A Zn atom (with a share of the trapped electrons; neighbours O at 1.85 and 2.05 Å; nearest metal In at 2.53 Å; 2.18 Å from the defect) at an O vacancy (charge 0; the missing O was bonded to 1 In and 2 Zn; nearest metals In at 2.0 Å, Zn at 2.2 Å, Zn at 2.6 Å, Ga at 3.1 Å and Ga at 3.3 Å) in amorphous InGaZnO4 of low density (4.75 g/cm³) was studied in r2SCAN meta-GGA (remark: a learned potential made the glass; includes a lasting rearrangement of the glass), where its defect-induced increase in the s-electron population of the atom's sphere equals 0.08.